## HfIr3B4 (space group P63/m), r2SCAN structure
r²SCAN with spin–orbit coupling results
mean Fermi velocity: 3.39 ×10⁵ m/s

## LuAu2 (space group I4/mmm), r2SCAN structure
DFT (r2SCAN) results
mean Fermi velocity: 8.64 ×10⁵ m/s

## purple plague (AuAl2), r2SCAN structure
hybrid DFT (HSE06) results
mean Fermi velocity: 13.6 ×10⁵ m/s

## 3R-Ta2CS2 (space group R-3m), r2SCAN structure
r²SCAN with spin–orbit coupling results
remark: without dispersion, so weakly bound layers or chains may lie too far apart
mean Fermi velocity: 6.54 ×10⁵ m/s

## Mo2As3 (space group C2/m), r2SCAN structure, axes b < c < a
LAK results
mean Fermi velocity: 3.11 ×10⁵ m/s

## YPdAl (space group Pnma), r2SCAN structure, axes b < a < c
DFT-PBEsol results
mean Fermi velocity: 4.57 ×10⁵ m/s

## LuAg2 (space group I4/mmm), r2SCAN structure
DFT-PBEsol results
mean Fermi velocity: 7.92 ×10⁵ m/s

## LiGa (space group Fd-3m), r2SCAN structure
DFT-PBEsol results
mean Fermi velocity: 7.30 ×10⁵ m/s